Simulation summary

Formula  Case  Method  Remark  Result
bare AlN(10-10)  Al atom (bonded to 2 C, and to N of the surface) of intact adsorbed AlEt3, coverage 1.08 per nm²  r²SCAN ΔSCF on r²SCAN+rVV10 geometries  not checked against measurements; partly dissociated, with a bond stretched by over 18%; at best metastable, as a reacted form is lower  shift in Al 2p3/2 binding energy from that of Al bonded to 3 C in triethylaluminium vapour -0.74 eV; initial-state part of the Al 2p3/2 shift (relative to Al bonded to 3 C in gaseous AlEt3) 0.66 eV; final-state (screening) part of the Al 2p3/2 shift (relative to Al bonded to 3 C in gaseous AlEt3) -1.40 eV
hydroxylated α-Al2O3(0001), with 15.3 bridging OH per nm²  Al atom (bonded to 3 O and Al of the surface) of the adsorbed product of the step O-H* + (O)2AlEt* → (O)3Al* + C2H6 (earlier: AlEt3 monomer binds at O-H and loses Et as C2H6, then the grafted group loses Et as C2H6 to another O-H), coverage 0.73 per nm²  HSE06 ΔSCF on r²SCAN+rVV10 geometries  not checked against measurements; the product may have lower forms  shift in Al 2p3/2 binding energy from that of Al bonded to 3 C in triethylaluminium vapour -1.51 eV